TiMo$_2$S$_4$ (C2/m) was studied in DFT (r2SCAN), where its V$_{zz}$(Ti) equals -0.72 ×10²¹ V/m², its η$_Q$(Ti) equals 0.42, its Ti quadrupolar coupling constant C$_Q$ (absolute value) equals 4.30 MHz, its highest-frequency Ti NQR line equals 0.905 MHz, its V$_{zz}$(Mo) equals 3.37 ×10²¹ V/m² and its η$_Q$(Mo) equals 0.51.
Within hybrid DFT (HSE06), Ca$_2$MnN$_2$ (C2/m) is found to have a calculated band gap of 0.65 eV.
Within DFT (r2SCAN), MgSnO3 (R3c) is found to have an incompressibility of 175 GPa.
YPd$_2$In$_7$ (I4/mmm) was studied in DFT (r2SCAN), where its average Bader charge of Y equals 1.47 e, its average Bader charge of Pd equals -0.92 e and its average Bader charge of In equals 0.05 e.